Computed values

[r2SCAN+SOC] orthorhombic Sr₂GaSi₃ (Pmm2): D(E) averaged from about 0.2 eV below to about 0.2 eV above E_F = 0.407 states/eV per atom
[r2SCAN+SOC] PdSi (P4/nmm): D(E) averaged from about 0.2 eV below to about 0.2 eV above E_F = 0.229 states/eV per atom
[r2SCAN+SOC] monoclinic Mg₆Ga₃Si₂Ge (C2), under biaxial strain of -1.6% in the (001) plane: mean atomic volume = 19 A^3/atom
[r²SCAN] Nb3Rh (Pm-3n): bulk modulus B_0 = 215 GPa
[HSE12] triclinic CdGaAlSSe₃ (P1), under biaxial strain of -1% in the (001) plane (remark: without LO-TO splitting): ω_max(Γ) = 425 cm⁻¹
[LAK] tetragonal ordered Ga₀.₂Al₀.₈P₀.₄As₀.₆ (I4̄m2), +1.5% [110] uniaxial strain: theoretical lowest direct bandgap = 2.112 eV
[r2SCAN+D3(BJ)] monoclinic Sr₂H₄SeS₃ (Cm), -3% [001] uniaxial strain: longest S bond length in the first coordination shell = 1.342 Å, avg. transverse strain ε_T = 1.195 %
[r²SCAN] Na2CaPbCl6 (R3): electron effective mass = 1.41 m_e